When a surface Pt atom (bonded to 9 Pt, and to C of the adsorbate; 0.2 Å above the adsorbate-free surface's top heavy atom; one of 2 alike) beside reacted AlEt3 (split into C2H5Al (on Pt) and 2 × C2H5 (on Pt)) on bare Pt(111) (coverage 0.94 per nm²) is calculated with PBEsol ΔSCF on r2SCAN+rVV10 geometries (remark: its lab check passed, but had no case like this; other products may be lower), the BE(Pt 4f7/2) relative to the Fermi edge with single-line experimental calibration is 71.41 eV and the XPS chemical shift of Pt 4f7/2 from the substrate component is 0.35 eV.